Simulation summary

Crystal & Symmetry & Theory & Result \\
\hline
rhombohedral Hf$_{2}$In$_{7}$C & R$\bar{3}$m, no. 166 & DFT-r2SCAN & V/N 22.9 Å³/atom \\
MgAl2GeAs4 & I-4 & r2SCAN+rVV10 & net magnetic moment μ 0.00 μB/atom \\
cubic AgZnP & F$\bar{4}$3m, no. 216 & DFT-HSE06 & E$_{f}$ -0.03 eV/atom \\
E-type Tb$_{2}$Si$_{2}$O$_{7}$ & Pnma, no. 62 & DFT-r2SCAN & ε(0) 9.7 \\
orthorhombic YPdGe$_{2}$ & Immm, no. 71 & DFT-r2SCAN & root-mean-square band velocity at E$_{F}$ 5.42 10⁵ m/s; ω$_{p}$,max/ω$_{p}$,min 1.68 \\
tetragonal Zr$_{2}$Be & I4/mmm, no. 139 & DFT-PBE & E$_{f}$ 0.00 eV/atom \\
rhombohedral In$_{3}$Sb$_{2}$Te$_{3}$ & R$\bar{3}$m, no. 166 & r2SCAN+rVV10 & planar-surface α$_{s}$ 26 %; plasmonic quality factor −ε$_{1}$/ε$_{2}$ at 532 nm 0.80; optical reflectivity at a wavelength of 532 nm 71 %; T$_{vis}$ (daylight, 10 nm thick film) 18 % \\
Ge3SeS2 & Pnma & evGW0 & computed bandgap energy 1.90 eV \\
tetragonal CuAlSi$_{2}$As$_{4}$ & I$\bar{4}$, no. 82 & DFT-HSE06 & computed E$_{g}$ (direct) 1.43 eV; density 4.38 g/cm^3; decomposition energy ΔE$_{d}$ (compound minus competing phases) -11 meV/atom \\
BiNbSe2 & P63/mmc & DFT-r2SCAN & E$_{f}$ -0.74 eV/atom \\
tetragonal CaHI & P4/nmm, no. 129 & r2SCAN's bands with HSE06+D3's correction to the gap (with spin-orbit coupling) & computed E$_{g}$^SOC 3.74 eV \\
hexagonal CaNiAsH$_{2}$ & P$\bar{6}$m2, no. 187 & DFT-r2SCAN & ρ$_{ph}$(300 K) along the best-conducting direction (r2SCAN) 17.52 μΩ·cm; maximum-to-minimum directional resistivity ratio from the r²SCAN functional 1.16; phonon-limited resistivity at 77 K from the Ziman formula (r2SCAN) 2.61 μΩ·cm; relative temperature coefficient of the electron-phonon resistivity, d(ln ρ)/dT, at 300 K 0.42 % per K; Drude mean free time of electrons at 300 K from the r2SCAN functional 13.0 fs; Drude plasma frequency calculated with r2SCAN 4.53 eV \\